We ran optB88-vdW//rev-vdW-DF2 on the reaction Ir(acac)3* → Ir(CH3C(O)CC(CH3)O)(acac)2* + H* on Ir(111) precovered with 23.6 B per nm² (1.61 nm² cell, acac: acetylacetonate) (remark: the same calculation in rev-vdW-DF2 missed its lab check on clean surfaces' barriers; the surface itself rearranges; the layer rearranges into a higher form than its reference, and a lower one may exist; the search may have missed a lower arrangement of the layer) and found that its reverse activation energy relative to the separately adsorbed products is 4.77 eV.

We ran transition-state theory on ωB97M-V//r2SCAN+rVV10 on PH3 adsorbed on amorphous Si2N2O slab bearing NH2 (1.7 nm⁻²), OH (3.4 nm⁻²) and NH (3.4 nm⁻²) (supercell area of 1.18 nm²) (remark: not checked against measurements; one patch of a glass that a learned potential made; the slab has a lower form) and found that its Arrhenius activation energy Ea,des for desorption of the intact molecule, T = 250 °C is 0.25 eV, its log10 of the first-order rate constant for molecular desorption in s⁻¹ at 150 °C is 11.4, its log10 of the first-order rate constant for molecular desorption in s⁻¹ at 250 °C is 12.0, its log10 of the first-order rate constant for molecular desorption in s⁻¹ at 350 °C is 12.4 and its log10 of the first-order rate constant for molecular desorption in s⁻¹ at 450 °C is 12.6.

When one CH4 molecule in amorphous SiO2 (OH/Si = 1/6, modeled as Si36O75H6) (in the ring of 10 Si and 10 O atoms forming one cell's bottleneck, centred 0.72 Å from the nearest atom of the undisturbed network, closest approach 1.77 Å (H to H)) is calculated with PBE0-D3(BJ) on r2SCAN+rVV10 geometries (remark: not checked against measurements; the glass is a bond-switching model), the energy barrier for permeation from the gas phase to the highest saddle point on the most favourable path through the glass is 2.16 eV and the Ea for diffusion (highest transition state on the easiest route through the glass vs. the most stable site) is 2.49 eV.

We ran rev-vdW-DF2 with HSE06 band edges on As on the Al site in α-Al2O3 (using elemental reference phases for the atomic chemical potentials) (remark: not checked against measurements) and found that its defect formation enthalpy with the Fermi energy at midgap is 7.41 eV and its favored charge state for the Fermi level at the gap center is 0.00 e.

When the model's 2 Hf atoms bonded to seven O and one N in the monoclinic HfO2(010) in a stack of monoclinic HfO2(010) between TiN(001) electrodes is calculated with PBEsol on r2SCAN geometries (remark: atoms' shifts narrowly missed their lab check; one small model of the interface; the stack has a lower, rebuilt form; the shift's zero is unsure by a few tenths of an eV; the frozen core made Hf's shifts 21% too large in test molecules), the mean ΔEB(Hf 4f) (initial state, relative to mean EB at 3–5.5 Å from the metal in monoclinic HfO2(010)) is 0.18 eV, the min ΔE_init(Hf 4f) relative to the mean binding energy 3–5.5 Å from the metal in monoclinic HfO2(010) is 0.01 eV and the maximum initial-state contribution to the Hf 4f chemical shift with respect to the average over monoclinic HfO2(010) sites 3 to 5.5 Å from the metal is 0.35 eV.

When Ge on the C site in 4H-SiC (4H, hexagonal C site, charge state +1, 1 unpaired electron, defect concentration 1×10²⁰ cm⁻³, free-carrier scattering neglected) is calculated with HSE06 (partly with r2SCAN force constants) + T-matrix and Boltzmann transport (remark: the same calculation in r2SCAN missed its lab check on dopants that give free carriers; the defect's scattering is probably a little low; leaves out scattering by the defect's spin or reorientation; rough, as its electronic state depends on the k-points; the force constants are rough), the mean inverse phonon lifetime at 2 THz from defect-induced force-constant changes alone is 1.1 ns⁻¹, the mean inverse phonon lifetime at 3 THz from defect-induced force-constant changes alone is 6.9 ns⁻¹, the mean inverse phonon lifetime at 4 THz from defect-induced force-constant changes alone is 29 ns⁻¹, the mean inverse phonon lifetime at 6 THz from defect-induced force-constant changes alone is 150 ns⁻¹, the mean inverse phonon lifetime at 8 THz from defect-induced force-constant changes alone is 220 ns⁻¹ and the mean inverse phonon lifetime at 12 THz from defect-induced force-constant changes alone is 100 ns⁻¹.

When one H atom captured by the Si monovacancy in TiSi2 (space group Fddd, orthorhombic) is calculated with PBEsol on rescaled r2SCAN geometries (remark: not checked against measurements), the log₁₀(N_vac/N_host) for a trapped H fraction of 0.5 at T = 100 °C is -10.6, the log₁₀(N_vac/N_host) for a trapped H fraction of 0.5 at T = 400 °C is -6.0 and the log₁₀(N_vac/N_host) for a trapped H fraction of 0.5 at T = 800 °C is -3.8.

When the reaction MoCp2H2 → C10H11Mo* + H* (by C-H scission; MoCp2H2 = bis(cyclopentadienyl)dihydridomolybdenum) at a full inhibitor layer of acetylacetone (enol) (bound by Hacac → C5H7O2* + ½ H2; 3.3 per nm²), less one molecule per cell, on pristine Mo(110) (supercell area of 1.54 nm²) is calculated with r2SCAN+rVV10 (remark: not checked against measurements; the top may be a constrained point on the way into the layer), the ΔETS (vs. separated reactants) is 1.07 eV, the ETS − EIS, with the adsorbed state as initial state (IS) is 1.90 eV and the inhibitor-induced shift in transition-state energy (inhibited minus uninhibited surface, each at its best site) is 4.17 eV.

When the half-reaction [SnF(OH)4(H2O)]⁻(aq) + 2 H⁺(aq) + 2 e⁻ → [SnF(OH)2]⁻(aq) + 3 H2O is calculated with ωB97M-V/SMD//B3LYP-D4 with 12 explicit outer waters (remark: the method's mean absolute error on like measurements is 0.19 V), the standard-state reduction potential referenced to SHE is 0.00 V.

We ran harmonic transition-state theory on optB88-vdW//rev-vdW-DF2 on the reaction CH3CC* → CH2CC* + H* on Si-terminated MnP-type RhSi(011) (axes b < a < c) (remark: the same calculation in rev-vdW-DF2 missed its lab check on barriers) and found that its log10 kf(200 °C) in s⁻¹ is -4.2, its log10 kf(300 °C) in s⁻¹ is -1.2, its log10 kf(400 °C) in s⁻¹ is 0.9 and its log10 of the reverse rate constant in s⁻¹ at 300 °C, per site at unit coverages is 5.2.

We ran a collision-limit estimate on ωB97M(2)//PBE0-D3(BJ) with Lindemann falloff on the gas-phase reaction CH3CH2OH → CH3CHOH + H (remark: not checked against measurements) and found that its log10(k_max / s⁻¹) at 300 °C in 100 Pa N2, with k_max an upper bound on the rate constant is -18.8.

We ran r2SCAN + Boltzmann transport with a constant mean free path on LuPdSn (space group P-62m, hexagonal) (r2SCAN-relaxed structure) (remark: this method missed its lab check; so anisotropic that a polycrystal's value can lie far from the mean) and found that its weak-field ordinary Hall coefficient at 295 K with the magnetic field along the a axis is 1.17 ×10⁻¹⁰ m³/C, its ordinary Hall coefficient R0 in the low-field limit (T = 295 K, H ∥ c, negative for electrons) is 24.0 ×10⁻¹⁰ m³/C and its direction-averaged ordinary low-field Hall coefficient RH at 295 K (negative for electrons) is 8.76 ×10⁻¹⁰ m³/C.

We ran HSE06 on r2SCAN geometries on an O atom (bonded to 1 In, 1 Ga and 1 Zn; 3.67 Å from the defect) at interstitial H (charge +1; as a hydroxyl; nearest metals In at 2.6 Å, In at 2.6 Å, In at 2.9 Å, Ga at 3.1 Å and In at 3.1 Å) in reduced-density amorphous InGaZnO4 (ρ = 5.24 g cm⁻³) (remark: such values missed their lab check; a learned potential made the glass) and found that its ¹⁷O quadrupole coupling C_Q (eQV_zz/h) is 4.51 MHz.

When an O atom (neighbours Ga at 1.82 Å (which has 5 O), Zn at 1.93 Å (4 O), In at 2.11 Å (5 O); 2.78 Å from the defect) at an O vacancy (charge +2; the missing O was bonded to 2 In and 1 Zn; nearest metals In at 2.6 Å, In at 2.6 Å, Zn at 2.9 Å, Ga at 3.1 Å and In at 3.5 Å) in amorphous phase of In-Ga-Zn-O with 3:1:1 cation stoichiometry is calculated with r2SCAN (remark: not checked against measurements; a learned potential made the glass; includes a lasting rearrangement of the glass; without the cell's charged background, about 0.2 eV higher per unit of positive charge; with the core hole its sign may differ), the initial-state chemical shift of the O 1s binding energy from its mean in the defect-free film is -0.43 eV and the initial-state ΔBE(O 1s) vs. the same atom without the defect is -0.74 eV.

When the gas-phase reaction Ge(OMe)2 → GeH(OMe) + HCHO is calculated with transition-state theory on ωB97M(2)//PBE0-D3(BJ) (remark: not checked against measurements; the saddle lies below the separated products), the log10 of the high-pressure-limit unimolecular rate constant k∞ in s⁻¹ at 200 °C is -6.0, the log10 of the high-pressure-limit unimolecular rate constant k∞ in s⁻¹ at 300 °C is -2.6 and the log10 of the high-pressure-limit unimolecular rate constant k∞ in s⁻¹ at 400 °C is -0.2.

We ran transition-state theory on r2SCAN+rVV10 on (cyclopentadienyl)tris(dimethylamido)hafnium adsorbed on a full inhibitor layer of isopropanol (bound by iPrOH → C3H7O* + ½ H2; 4.0 per nm²) on pristine W(110) (supercell area of 1.48 nm²) (remark: not checked against measurements; with estimated vibrations) and found that its Arrhenius activation energy Ea,des for desorption of the intact molecule, T = 250 °C is 0.68 eV, its log10 of the pre-exponential for desorption of the adsorbed molecule without reaction, in s⁻¹, at 250 °C is 19.1, its log10 of the first-order rate constant for molecular desorption in s⁻¹ at 150 °C is 11.0 and its log10 of the first-order rate constant for molecular desorption in s⁻¹ at 250 °C is 12.6.

When AlMe2Cl adsorbed on the bare MgO(100) surface (intact molecule, surface coverage 0.71 nm^-2) is calculated with rev-vdW-DF2//r2SCAN+rVV10 (remark: not checked against measurements), the binding energy relative to ½ (Me2AlCl)2 in the gas phase (negative = more stable than the free molecule) is -1.30 eV.

When an O atom (bonded to 2 In and 2 Zn; 2.96 Å from the defect) at interstitial H (charge -1; as a hydroxyl; nearest metals Zn at 2.3 Å, Zn at 2.4 Å, Zn at 2.5 Å, In at 2.8 Å and Zn at 3.0 Å) in amorphous oxide of In and Zn in the atomic ratio 1:2 is calculated with r2SCAN (remark: such values missed their lab check; a learned potential made the glass; metals trap two of the electrons, and in HSE06 such forms are almost never as stable as charge +1), the ¹⁷O quadrupole coupling C_Q (eQV_zz/h) is 3.32 MHz and the EFG tensor asymmetry is 0.55.

We ran HSE06 ΔSCF on r2SCAN geometries on an O atom (neighbours Ga at 1.80 Å (which has 4 O), Zn at 1.87 Å (4 O), In at 2.14 Å (6 O)) in amorphous phase of In-Ga-Zn-O with 1:1:2 cation stoichiometry (quenched structure 4, no defects) (remark: not checked against measurements; a learned potential made the glass) and found that its oxygen 1s core-level binding energy minus its mean value in the film without defects is 0.21 eV.

When I-atom loss on electron ionization of gaseous AsOI2 (products: AsOI⁺ + I + 2 e⁻) is calculated with ωB97M-V//ωB97X-D3(BJ) (remark: not checked against measurements), the thermodynamic threshold (T = 0 K) is 9.75 eV.

When MoBe12 (space group I4/mmm, tetragonal) (r2SCAN-relaxed structure) is calculated with LAK, the mean Fermi velocity vF is 7.61 ×10⁵ m/s.

When the elementary step TiCl4* + AlH2* → AlH2Cl* + TiCl3* on the Al-terminated (110) surface of γ-TiAl is calculated with harmonic transition-state theory on RPBE//rev-vdW-DF2, the lg(kf/s⁻¹) at 200 °C, site-normalised, unit coverages is 8.7, the lg(kf/s⁻¹) at 300 °C, site-normalised, unit coverages is 9.5 and the lg(kf/s⁻¹) at 400 °C, site-normalised, unit coverages is 10.0.

When Os on Al's site in Os2Al3 (space group I4/mmm) (site of multiplicity 4 and symmetry 4mm) is calculated with RPBE + dilute-defect thermodynamics with r2SCAN vibrations (remark: not checked against measurements; uses lower magnetic states in which it wasn't relaxed), the log10 ceq (per lattice site) at 400 °C, stoichiometric composition is -14.1, the log10 of the equilibrium defect concentration per lattice site at 400 °C with 0.2 at.% excess Al is -21.9 and the log10 of the equilibrium defect concentration per lattice site at 400 °C with 0.2 at.% excess Os is -6.3.

We ran LDA on Y,Ge-codoped m-Hf0.5Zr0.5O2 (P21/c), 12.5% Y and 6.25% Ge per cation site, compensating V_O on 3.12% of O sites (fully relaxed, single Hf13Zr13Y4Ge2O62 SQS) (remark: not checked against measurements) and found that its energy difference from the polar Pca2_1 phase, E − E(Pca2_1) is -18.1 meV per formula unit.

When a freestanding (110)-oriented Hf0.5Zr0.5O2 thin film 8 cation layers thick, cut from the ferroelectric orthorhombic Pca2_1 phase (polar axis c, Hf and Zr in alternate planes, with 1 × (3 O replaced by 2 N) on each face per 37 Å² cell) is calculated with r2SCAN+rVV10 (remark: not checked against measurements), the average bond length in cation layer 7 from the surface with the higher vacuum level is 2.143 Å and the average bond length in cation layer 8 from the surface with the higher vacuum level is 2.050 Å.

When the etch step (*N)2SiF2 + HCl(g) → (*N)SiClF2 + *NH (HCl breaking the Si-N back bond; once the site has reacted with 1 HF) on a-Si3N4 surface model with 4.3 NH2 sites and 4.3 NH sites per nm² (Si site, starting coordination 2 F (1.59, 1.61 Å) + 2 N (1.73, 1.75 Å), rupture of the 1.73 Å bond, lateral cell area 1.16 nm²) is calculated with r2SCAN+rVV10 (remark: its edge-sharing tetrahedra may be unusually reactive; one patch of a glass that a learned potential made; one site of one small amorphous model; the surface is metastable, as it has a lower form), the d(Si–Cl) of the new bond in the product is 2.08 Å and the d(N–H) of the new bond in the product is 1.02 Å.

We ran RPBE//rev-vdW-DF2 on the reaction cyclo[C(C(CH3)2)CHCHC(CH3)CHCH]* → cyclo[C(C(CH2)(CH3))CHCHC(CH3)CHCH]* + H* on Ru(10-11) and found that its intrinsic activation energy of the surface step, from the adsorbed reactant is 0.40 eV.

We ran DD-PBE0 on HSE06 geometries on a Ga–N defect pair (Ga_Si–N_O) in α-quartz SiO2 (charge -1, spin 1/2, about C1 symmetry, nucleus: O with 2 Si at 1.60 to 1.63 Å, 2.81 Å from the atom with the most spin) and found that its isotropic ¹⁷O HFCC is 1.43 MHz, its anisotropic ¹⁷O hyperfine coupling constant b (A∥ = a + 2b) is -1.01 MHz, its ¹⁷O quadrupolar coupling constant CQ is -5.43 MHz and its Voronoi atomic spin population ρ is 0.004 electrons.

We ran BEEF-vdW on rescaled rev-vdW-DF2 geometries on Al/Rh-terminated RhAl(110) with one Rh atom 4.3 Å below the surface replaced by Br (remark: the same calculation in rev-vdW-DF2 missed its lab check on pure metals) and found that its substitution energy ΔE_sub (Br source: HBr gas minus 0.5 H2, Rh sink: solid Rh) is 6.16 eV.

We ran r2SCAN+rVV10 on 4-atom Cu nucleus on a Rh(111) substrate (lowest total energy among the structures sampled, no cluster-surface reaction) (remark: this method missed its lab check; the slab's magnetism may be an artefact) and found that its cluster binding energy per atom vs. separated adatoms on the surface (positive = bound) is 0.34 eV, its energy to remove one atom from the cluster as an isolated adatom is 0.50 eV, its E/atom above the bulk metal is 0.35 eV, its E_bind per atom, free-atom reference (positive = stable) is 3.79 eV and its reaction energy for dissociation into adsorbed fragments of 2 and 2 atoms is 0.81 eV.

When gaseous V(OMe)4 (name: tetramethoxovanadium) is calculated with binary-encounter-Bethe (BEB) theory on Hartree-Fock orbitals with an ωB97M-V threshold (remark: not checked against measurements; Hartree-Fock's electronic state may differ from DFT's), the total electron-impact ionization cross section at 50 eV is 18.0 Å², the total electron-impact ionization cross section at 70 eV is 19.9 Å², the total electron-impact ionization cross section at 100 eV is 20.1 Å², the total electron-impact ionization cross section at 200 eV is 16.9 Å², the total electron-impact ionization cross section at 500 eV is 10.4 Å² and the total electron-impact ionization cross section at 1000 eV is 6.39 Å².

We ran r2SCAN-D4//ωB97X-D3(BJ) on the gas-phase dissociative electron attachment e⁻ + MoO2I → MoO2 + I⁻ (remark: not checked against measurements) and found that its thermodynamic threshold (T = 0 K) is 0.27 eV.